According to r2SCAN+rVV10, zinc replacing copper in Cu2FeSnS4 in I-42m, no. 121 (1/8 substitution) (remark: not the ground state; doubtful: it includes the strain energy of another functional's geometry) has a substitutional energy of -0.22 eV.
At the MACE-MPA-0 (machine-learned potential) level, molybdenum replacing tantalum in Mg2TaN3 in C2/m, no. 12 (1/6 substitution) shows a substitutional energy of 2.52 eV.
At the WC level, I substituting for Se in Zn5SSe4 in I-4 (1 in 16) (remark: doubtful: it includes the strain energy of another functional's geometry) shows a substitutional energy of 1.73 eV.
According to MS-B86bl, magnesium replacing vanadium in LiVSe2 in R3m, no. 160 (1/7 substitution) (remark: doubtful: it includes the strain energy of another functional's geometry) has a substitutional energy of -1.08 eV.
According to WC, lithium replacing copper in Ru2NiCu in P4/mmm, no. 123 (1/9 substitution) (remark: doubtful: it includes the strain energy of another functional's geometry) has a substitutional energy of -0.11 eV.
At the GGA-PBEsol level, bismuth replacing selenium (next to 4 Zn) in ordered Hg0.25Zn0.75Se0.5Te0.5 in P3m1, no. 156 (1/8 substitution) shows a substitutional energy of 2.19 eV.
According to r2SCAN meta-GGA, sulfur replacing nitrogen (next to 3 Hf and 3 Zr) in ordered Hf0.375Zr0.5Ti0.125N in R-3m, no. 166 (1/16 substitution) (remark: doubtful) has a substitutional energy of 2.94 eV.
At the r2SCAN+D3(BJ) level, aluminum replacing zinc (3-fold site) in MgZn2WO6 in R3, no. 146 (1/8 substitution) shows a substitutional energy of -2.64 eV.
According to r2SCAN+rVV10, niobium replacing platinum in 1T-PtS2 (1/9 substitution) has a substitutional energy of -1.00 eV.
At the r2SCAN meta-GGA level, zinc replacing gallium in CaGaAlS4 in C2/c, no. 15 (1/6 substitution) shows a substitutional energy of 1.21 eV.
According to HSE06 hybrid DFT, Fe substituting for Ti (site 2 of 2) in Zr4Ti3N7 in P-1 (1 in 6) has a substitutional energy of 3.02 eV.
At the r2SCAN+rVV10 level, ruthenium replacing iron in FePd3 in P6_3/mmc, no. 194 (1/6 substitution) (remark: doubtful: it includes the strain energy of another functional's geometry) shows a substitutional energy of 1.13 eV.
According to MACE-MPA-0 (machine-learned potential), silver replacing scandium in NiAs-type ScTe (1/18 substitution) has a substitutional energy of 1.66 eV.
According to GAM, tellurium replacing sulfur (next to 2 Cu and 2 Ge) in Cu2GeS3 in Imm2, no. 44 (1/15 substitution) (remark: doubtful: it includes the strain energy of another functional's geometry) has a substitutional energy of 0.65 eV.
At the GGA-PBEsol level, aluminum replacing indium (site 2 of 4) in ordered BaIn2.5Ga1.5 in C222, no. 21 (1/15 substitution) shows a substitutional energy of 0.27 eV.
According to HSE06 hybrid DFT, tungsten replacing molybdenum in Ta2MoPd in P4/mmm, no. 123 (1/8 substitution) has a substitutional energy of 0.33 eV.